First-principles data

| Compound | System | Method | ¹⁴N isotropic hyperfine coupling constant [MHz] | Nitrogen-14 anisotropic hyperfine parameter (A∥ − a)/2 [MHz] | ¹⁴N NQCC [MHz] | Electric field gradient asymmetry parameter | Voronoi spin population of the atom [electrons] | l = 0 projected spin population in the atom's PAW sphere [electrons] |
|---|---|---|---|---|---|---|---|---|
| wurtzite aluminium nitride | Zn-for-Al substitution neighboring an Y-for-Al substitution (ZnAl–YAl), charge 0, spin 1/2, about Cs symmetry, nucleus: N with 2 Al at 1.86 to 1.87 Å, 1 Zn at 2.07 Å and 1 Y at 2.17 Å, with the most spin | HSE06 | 23.4 | 30.0 | 5.05 | 0.13 | 0.632 | 0.016 |